First-principles data

Task: estimate the PBEsol result for a neutral Ge vacancy defect (next to 3 Ge and 1 Sn) in ordered Sn0.25Si0.25Ge0.5 (P3m1) (supercell size: 32 atoms).
Answer: mean outward shift of the defect site's first shell of neighbours -0.286 Å and largest shift of a host atom 0.718 Å

Task: estimate the r2SCAN result for a neutral C vacancy defect in hafnium indium carbide MAX phase (supercell size: 32 atoms).
Answer: mean outward shift of the defect site's first shell of neighbours 0.072 Å and largest shift of a host atom 0.073 Å

Task: estimate the PBEsol result for a neutral Ga vacancy defect in Mn3Ir4Ga (Pmmm) (supercell size: 32 atoms) (remark: doubtful).
Answer: mean outward shift of the defect site's first shell of neighbours -0.052 Å and largest shift of a host atom 0.075 Å

Q: What does r2SCAN+D3(BJ) give for a neutral I vacancy defect in La2PbI2 (P-3m1) (supercell size: 35 atoms)?
A: The mean outward shift of the defect site's first shell of neighbours is 0.139 Å and the largest shift of a host atom is 0.140 Å.

Q: What does r2SCAN give for a neutral Si vacancy defect (4-fold site) in ordered YPt2Ge0.5Si1.5 (P-4m2) (supercell size: 30 atoms)?
A: The mean outward shift of the defect site's first shell of neighbours is 0.066 Å and the largest shift of a host atom is 0.103 Å.

Q: What does r2SCAN give for a neutral Ca vacancy defect (next to 3 Au, 1 Ca and 12 Pd) in Ca3Pd8Au (Cm) (supercell size: 36 atoms)?
A: The mean outward shift of the defect site's first shell of neighbours is -0.101 Å and the largest shift of a host atom is 0.697 Å.

Task: estimate the r2SCAN result for a neutral Ti vacancy (site 4 of 5) in Hf3Ti5Si8 (Pm) (32-atom cell).
Answer: mean outward shift of the defect site's first shell of neighbours -0.055 Å and largest shift of a host atom 0.104 Å

Task: estimate the r2SCAN result for a neutral Cs vacancy in Cs2ZnSi (Cmcm) (32-atom cell).
Answer: mean outward shift of the defect site's first shell of neighbours -0.071 Å and largest shift of a host atom 0.619 Å

Task: estimate the r2SCAN result for a neutral Sn antisite on the Te site (site 1 of 3) in ZrSnS2Te2 (Cm) (supercell size: 24 atoms).
Answer: mean outward shift of the defect site's first shell of neighbours 0.066 Å and largest shift of a host atom 0.847 Å

Q: What does r2SCAN give for a neutral La vacancy defect (next to 18 Pt) in LaPt4Ni (P-31m) (supercell size: 36 atoms)?
A: The mean outward shift of the defect site's first shell of neighbours is -0.028 Å and the largest shift of a host atom is 0.115 Å.

Task: estimate the r2SCAN+D3(BJ) result for a neutral Te-on-Se antisite (site 3 of 8) in Hf4ZrSe8Te2 (P3m1) (45-atom cell).
Answer: mean outward shift of the defect site's first shell of neighbours 0.080 Å and largest shift of a host atom 0.096 Å

Q: What does r2SCAN give for a neutral Zn vacancy in ZnBiInS4 (Imma) (28-atom cell)?
A: The mean outward shift of the defect site's first shell of neighbours is 0.075 Å and the largest shift of a host atom is 0.093 Å.

Task: estimate the HSE06 result for a neutral Ga vacancy defect in ordered Ga0.4Al0.6N (I-4m2) (supercell size: 50 atoms).
Answer: mean outward shift of the defect site's first shell of neighbours 0.173 Å and largest shift of a host atom 0.200 Å

Q: What does r2SCAN+rVV10 give for a neutral Se vacancy defect (next to 2 Mo and 1 W) in ordered W0.25Mo0.75SSe (Pmm2) (supercell size: 24 atoms)?
A: The mean outward shift of the defect site's first shell of neighbours is -0.049 Å and the largest shift of a host atom is 0.074 Å.

Q: What does r2SCAN give for a neutral O vacancy defect in Ba2LaFeO6 (Fm-3m) (supercell size: 30 atoms) (remark: not the ground state)?
A: The mean outward shift of the defect site's first shell of neighbours is 0.102 Å and the largest shift of a host atom is 0.350 Å.

Q: What does r2SCAN give for a neutral P-on-As antisite in InAl3P3As (Pmm2) (64-atom cell)?
A: The mean outward shift of the defect site's first shell of neighbours is -0.059 Å and the largest shift of a host atom is 0.060 Å.

Task: estimate the r2SCAN result for a neutral Cr vacancy defect in LuCrO4 (I4_1/amd) (supercell size: 36 atoms).
Answer: mean outward shift of the defect site's first shell of neighbours 0.130 Å and largest shift of a host atom 0.738 Å

Task: estimate the r2SCAN result for a neutral N vacancy defect in MgY3N (Pm-3m) (supercell size: 40 atoms).
Answer: mean outward shift of the defect site's first shell of neighbours 0.097 Å and largest shift of a host atom 0.097 Å

Task: estimate the r2SCAN result for a neutral Zr-on-Bi antisite in Zr2BiO2 (I4/mmm) (25-atom cell) (remark: doubtful: the result may have an error that comes from the set-up or the analysis).
Answer: mean outward shift of the defect site's first shell of neighbours 0.000 Å

Q: What does PBEsol give for a neutral Fe vacancy defect in FePt2Ni (P4mm) (supercell size: 32 atoms)?
A: The mean outward shift of the defect site's first shell of neighbours is -0.035 Å and the largest shift of a host atom is 0.055 Å.

Q: What does HSE06 give for a neutral O vacancy defect (4-fold site) in CaSn2O5 (Cmcm) (supercell size: 48 atoms)?
A: The mean outward shift of the defect site's first shell of neighbours is 0.006 Å and the largest shift of a host atom is 0.038 Å.

Task: estimate the r2SCAN result for a neutral Sr-on-Al antisite in SrAl2S4 (Cccm) (28-atom cell).
Answer: mean outward shift of the defect site's first shell of neighbours 0.315 Å and largest shift of a host atom 0.968 Å

Q: What does r2SCAN give for a neutral K vacancy in KInO2 (R-3m) (28-atom cell)?
A: The mean outward shift of the defect site's first shell of neighbours is 0.054 Å and the largest shift of a host atom is 0.112 Å.

Q: What does r2SCAN give for a neutral Au vacancy defect in TiAuZnGa (Pmmm) (supercell size: 32 atoms)?
A: The mean outward shift of the defect site's first shell of neighbours is -0.038 Å and the largest shift of a host atom is 0.134 Å.